ZrCo3B2 (P6/mmm) | PBEsol | magnetic moment 0.00 Bohr magnetons per atom
YNi5H (P3m1) | r2SCAN | magnetic moment 0.19 Bohr magnetons per atom
CoSn$_3$PO$_4$ (No. 160) | r2SCAN+rVV10 | magnetic moment 0.00 Bohr magnetons per atom
W2CrNiB3 (Cmcm) | r2SCAN+rVV10 (remark: the magnetic order is undecided) | magnetic moment 0.00 Bohr magnetons per atom
GeF$_2$ (No. 92) | r2SCAN | magnetic moment 0.00 Bohr magnetons per atom
CsIn$_3$GaAs$_2$ (No. 44) | r2SCAN | magnetic moment 0.00 Bohr magnetons per atom
K$_2$Cu$_2$SnTe$_4$ (No. 42) | r2SCAN+rVV10 | magnetic moment 0.00 Bohr magnetons per atom
NaBaCoH$_6$ (No. 129) | r2SCAN | magnetic moment 0.00 Bohr magnetons per atom
ordered K$_{0.5}$Na$_{0.5}$BO$_2$ (No. 155) | r2SCAN | magnetic moment 0.00 Bohr magnetons per atom
Lu$_2$Ir$_2$Al (No. 71) | PBEsol | magnetic moment 0.00 Bohr magnetons per atom
CdPb3 (Pm-3m) | PBEsol | magnetic moment 0.00 Bohr magnetons per atom
LuPd2Al (Fm-3m) | r2SCAN | magnetic moment 0.00 Bohr magnetons per atom
RaAc3 (Pm-3m) | PBEsol | magnetic moment 0.00 Bohr magnetons per atom
NaLaCo$_4$B$_4$ (No. 123) | r2SCAN | magnetic moment 0.00 Bohr magnetons per atom
RbSc3Bi2Te2 (R-3m) | PBEsol | magnetic moment 0.00 Bohr magnetons per atom
SbF3 (Ama2) | r2SCAN+rVV10 | magnetic moment 0.00 Bohr magnetons per atom
YBiS2I2 (Pmm2) | r2SCAN+D4 | magnetic moment 0.00 Bohr magnetons per atom
Sr3Mg3CuCd2 (P-62m) | r2SCAN | magnetic moment 0.00 Bohr magnetons per atom
TaOI$_2$ (No. 59) | r2SCAN+rVV10 | magnetic moment 0.00 Bohr magnetons per atom
TlGaSe$_2$ (No. 140) | HSE06+D3 | magnetic moment 0.00 Bohr magnetons per atom
LiRhSi$_4$ (No. 140) | r2SCAN | magnetic moment 0.00 Bohr magnetons per atom
K$_2$AgFeF$_6$ (No. 225) | r2SCAN+U | magnetic moment 0.00 Bohr magnetons per atom
LaBe$_2$N$_2$ (No. 140) | r2SCAN | magnetic moment 0.00 Bohr magnetons per atom
MoTcRh$_2$ (No. 119) | PBEsol | magnetic moment 0.00 Bohr magnetons per atom